{"compound": "trigonal Ba₃FeBi₂O₉", "space_group": "P3̄m1", "system": "P = 3 GPa", "method": "AM05+U", "magnetization M [μB per atom]": 0.30}
{"compound": "tetragonal Zn₄SnSb", "space_group": "P4/mmm", "method": "hybrid DFT (HSE06)", "elastic modulus C11 [GPa]": 51.19, "elastic modulus C12 [GPa]": 74.02, "elastic modulus C13 [GPa]": 42.19, "elastic modulus C33 [GPa]": 61.98, "elastic modulus C44 [GPa]": 27.21}
{"compound": "tetragonal Ti₂Pd", "space_group": "P4/nmm", "method": "DFT (r2SCAN)", "density [g/cm^3]": 6.886, "average nearest-neighbor distance ⟨dNN⟩ [angstrom]": 2.680, "lattice parameter a [angstrom]": 3.192, "lattice constant c [angstrom]": 9.569, "mean distance between the titanium site and the 8 closest atoms [angstrom]": 2.785}
{"compound": "hcp iridium", "system": "under biaxial strain of +3.6% in the (112̄0) plane, other dimensions fixed", "method": "optB88-vdW", "density of states N(E) averaged over approximately EF ± 0.2 eV [states/eV per atom]": 1.439, "mean carrier speed at the Fermi energy [10⁵ m/s]": 4.637, "energy relative to the unstrained structure [meV per atom]": 81.71, "average in-plane stress (tensile positive) [GPa]": 22.47}
{"compound": "monoclinic CdSnSiO₅", "space_group": "C2/c", "system": "P = 4 GPa", "method": "DFT-PBEsol", "remark": "without LO-TO splitting", "maximum zone-center phonon frequency (no LO-TO splitting) [cm⁻¹]": 948}
{"compound": "Y3Sc2InN6", "space_group": "P2/m", "method": "hybrid DFT (HSE06)", "calculated E_gap [eV]": 1.57}
{"compound": "tetragonal Na₃H₂F", "space_group": "I4/mmm", "method": "hybrid DFT (HSE06)", "calculated smallest direct gap [eV]": 6.108}
{"compound": "Zr2N2Se", "space_group": "P63/mmc", "method": "HISS", "calculated smallest direct gap [eV]": 2.962}